{"formula": "(010)-oriented fergusonite yttrium orthoniobate surface", "sg": "No. 15", "case": "16.4 Å thick", "xc": "SevenNet-l3i5 (machine-learned potential)", "specific surface energy [J m-2]": 0.98}
{"formula": "WMoSi4", "sg": "C2/m", "case": "(100) surface, 3.9 Å film", "xc": "PET-OMAD-S (machine-learned potential)", "specific surface energy [J m-2]": 2.44}
{"formula": "(11-20)-oriented rhombohedral copper indium selenide surface", "sg": "No. 160", "case": "8.2 Å thick", "xc": "PET-OMat-S (machine-learned potential)", "specific surface energy [J m-2]": 0.28}
{"formula": "(001)-oriented monoclinic germanium oxide surface", "sg": "No. 12", "case": "19.2 Å thick", "xc": "PET-MAD-S 1.6 (machine-learned potential)", "specific surface energy [J m-2]": 0.48}
{"formula": "(11-20)-oriented trigonal CdHgTe2 surface", "sg": "No. 156", "case": "9.2 Å thick", "xc": "PET-MAD-S 1.6 (machine-learned potential)", "specific surface energy [J m-2]": 0.21}
{"formula": "(11-20)-oriented trigonal NiZnGaBi surface", "sg": "No. 156", "case": "6.1 Å thick", "xc": "LDA", "specific surface energy [J m-2]": 0.90}
{"formula": "beta-Ge3N4", "sg": "P63/m", "case": "(0001) surface, 6.2 Å film", "xc": "PBE", "remark": "doubtful: it includes the strain energy of another functional's geometry", "specific surface energy [J m-2]": 1.80}
{"formula": "(100)-oriented tetragonal Ni3IrGe2Si2 surface", "sg": "No. 107", "case": "11.6 Å thick", "xc": "CHGNet 0.3.0 (machine-learned potential)", "specific surface energy [J m-2]": 0.46}
{"formula": "MgZr2TiBi2", "sg": "Immm", "case": "(100) surface, 6.3 Å film", "xc": "PBE", "remark": "doubtful: the cell's symmetry or starting geometry may have kept it from a lower structure", "specific surface energy [J m-2]": 0.94}
{"formula": "(100)-oriented tetragonal zirconium silicon telluride surface", "sg": "No. 129", "case": "3.7 Å thick", "xc": "PBE", "remark": "doubtful: it includes the strain energy of another functional's geometry", "specific surface energy [J m-2]": 0.95}
{"formula": "(010)-oriented orthorhombic CoNiSi2 surface", "sg": "No. 26", "case": "5.8 Å thick", "xc": "LDA", "remark": "doubtful: it includes the strain energy of another functional's geometry", "specific surface energy [J m-2]": 3.68}
{"formula": "(11-20)-oriented delafossite silver aluminium oxide surface", "sg": "No. 166", "case": "4.4 Å thick", "xc": "PBEsol", "remark": "doubtful: it includes the strain energy of another functional's geometry", "specific surface energy [J m-2]": 1.52}
{"formula": "(100)-oriented orthorhombic TiIrO4 surface", "sg": "No. 65", "case": "6.4 Å thick", "xc": "LDA", "remark": "doubtful: it includes the strain energy of another functional's geometry", "specific surface energy [J m-2]": 1.54}
{"formula": "(11-20)-oriented hexagonal CrNbC2 surface", "sg": "No. 187", "case": "5.8 Å thick", "xc": "PET-MAD-S 1.6 (machine-learned potential)", "specific surface energy [J m-2]": 2.90}
{"formula": "(010)-oriented orthorhombic Ca2SnGe surface", "sg": "No. 38", "case": "9.4 Å thick", "xc": "optB88-vdW", "remark": "doubtful: it includes the strain energy of another functional's geometry", "specific surface energy [J m-2]": 1.09}
{"formula": "(100)-oriented orthorhombic HInO2 surface", "sg": "No. 31", "case": "8.2 Å thick", "xc": "MACE-MPA-0 (machine-learned potential)", "specific surface energy [J m-2]": 1.21}